DFT results

| Formula | Symmetry | System | Theory | Result |
|---|---|---|---|---|
| YNbSi4 | Amm2 | neutral Nb interstitial, 30-atom cell, from the pure elements | DFT (PBE) | formation energy 1.59 eV |
| CoFe2 | - | (010) slab, ~8 Å slab cut parallel to the {110} planes of the cubic parent structure | DFT (PBEsol) | lattice constant a 2.791 Å; lattice constant b 11.88 Å; mean distance to the nearest neighbour 2.389 Å; height between the outermost atoms 5.983 Å |